Computed values

compound, system, functional, remark, reaction energy from separated reactants to separated products [eV]
a Si dangling bond (backed by two C and one O) near the interface of SiO2 on 3C-SiC(001), "0.8 Å into the 3C-SiC from interface 1, total charge 0, reaction: Si• + HF → Si-F + H", r²SCAN, one path at one site in one model; not checked against measurements, 0.38
threefold-coordinated N with a dangling bond (bonded to three Ga) near Si3N4/GaN interfaces on polar GaN faces, "0.9 Å into the GaN from interface 2, the N face, (000-1), of GaN against Si3N4, total charge 0, reaction: N• + H2 → N-H + H", LC-ωPBE, one path at one site in one model; an end point may not be fully relaxed; not checked against measurements, -0.46
trivalent Si center back-bonded to two Si atoms and one O atom near the interface of Si(001)/SiO2/Al2O3, "0.5 Å into the Si from interface 1, the upper (001) face of Si against SiO2, total charge 0, reaction: Si• + H2 → Si-H + H", HSE, one path at one site in one model; this method missed its lab check, 0.91
a Ge dangling bond (backed by two Si and one Ge) near the interface of SiO2 on relaxed Si0.5Ge0.5(001), "0.5 Å into the Si0.5Ge0.5 from interface 2, total charge 0, reaction: Ge• + H2 → Ge-H + H", r²SCAN+rVV10, one path at one site in one model; the same calculation in HSE06 missed its lab check, 1.31
"three-coordinated Ge defect (2 × Ge, 1 × O neighbors) near the interface of Ge(001) with Al2O3", "0.3 Å into the Ge from interface 2, the lower (001) face of Ge against Al2O3, total charge 0, reaction: Ge• + HF → Ge-F + H", RPBE, one path at one site in one model; not checked against measurements, 2.32
N dangling bond (backed by two Si) near the interface of Si3N4 on the polar faces of Al0.25Ga0.75N, "2.7 Å into the amorphous Si3N4 from interface 1, the metal face, (0001), of Al0.25Ga0.75N against Si3N4, total charge 0, reaction: N• + H2 → N-H + H", r²SCAN, one path at one site in one model; not checked against measurements, -0.04
model 3 of the (Si2O)≡Si• dangling bond near the Si(001)/SiO2 interface, "0.7 Å into the Si from interface 2, total charge 0, reaction: Si• + HF → Si-F + H", LC-ωPBE, one path at one site in one model; not checked against measurements, 0.18
Ge dangling-bond centre with two Ge and one Si neighbours near the interface of SiO2 and relaxed Si0.25Ge0.75(001), "0.5 Å into the Si0.25Ge0.75 from interface 2, total charge 0, reaction: Ge• + H2 → Ge-H + H", HISS, one path at one site in one model; the same calculation in HSE06 missed its lab check, 1.26